With DFT (LDA), we obtain for CuGeBi in F4̄3m a density of states within about 0.2 eV of the Fermi level of 0.324 states/eV per atom, a mean Fermi velocity of 6.942 10⁵ m/s, an elastic constant C11 of 130.4 GPa, an elastic constant C12 of 57.56 GPa and an elastic constant C44 of -1.33 GPa. With rSCAN, we obtain for Ba₂Rh₂Si₃Ge₃ in C2 (-0.75% [001] uniaxial strain) a density of states within about 0.2 eV of the Fermi level of 0.400 states/eV per atom.